With HSE06-D3(BJ)//r²SCAN+rVV10, we obtain for the etch reaction ScF3(s) + H2O(g) → ScF2(OH)(g) + HF(g) of bulk ScF3 [Pm-3m] (remark: only r2SCAN+rVV10 has a lab check's verdict) a ΔE$_{rxn}$ per atom removed (overall reaction) of 4.26 eV. With ωB97M-V//r²SCAN+rVV10, we obtain for the reaction Al* + 3 F* + 3 H(Me2amd)(g) → Al vacancy + Al(Me2amd)3(g) + 3 HF(g) (Me2amd = N,N'-dimethylacetamidinate) at a top Al atom (originally bonded to 5 F) on α-AlF3(11-20) (1.39 nm² cell) (remark: r2SCAN+rVV10 missed its lab check on which materials etch) a ΔE$_{rxn}$ per atom removed (overall reaction) of 5.00 eV. With r²SCAN+rVV10, we obtain for the reaction Pb* + 2 F* + SiI4(g) → Pb vacancy + PbFI(g) + SiFI3(g) at a top Pb atom (originally bonded to 7 F) on (111)-oriented β-PbF$_2$ surface (periodic surface cell, 1.35 nm² in area) (remark: this method missed its lab check on which materials etch; may include a rearrangement of the surface; the vacancy's form may be peculiar to r2SCAN+rVV10) a ΔE$_{rxn}$ per atom removed (overall reaction) of 1.62 eV. Calculations on the etch reaction CaO(s) + 2 CH3OH(g) → Ca(OCH3)2(g) + H2O(g) of bulk CaO [Fm-3m] with HSE06-D3(BJ)//r²SCAN+rVV10 (remark: only r2SCAN+rVV10 has a lab check's verdict) yield a ΔE$_{rxn}$ per atom removed (overall reaction) of 2.94 eV.